At the r2SCAN+rVV10 level, tetragonal (P42/nmc) Hf0.5Zr0.5O2 with Ge on 25% of the cation sites (stress-free, one quasi-random Hf12Zr12Ge8O64 cell) (remark: the tetragonal cell is distorted, and is tetragonal only on average; the cell is held, and may deform if free) shows an effective phonon frequency of the polar modes of 268 cm^-1.